| formula | symmetry | functional | result |
|---|---|---|---|
| Tl2Ti2O5 | C2/m | hybrid DFT (HSE06) | calculated smallest direct band-gap energy E$_g$,dir 3.40 eV |
| BaCrF$_7$ | P2$_1$/c, no. 14 | DFT (r2SCAN) | density ρ 3.79 g/cc; signed distance to the hull of all other phases (positive above) -10 meV per atom; crystal binding energy relative to isolated atoms 4.35 eV per atom |